[DFT-LDA] Ba3Al4 in Immm (remark: doubtful: it includes the strain energy of another functional's geometry): enthalpy of formation = -0.2 eV atom⁻¹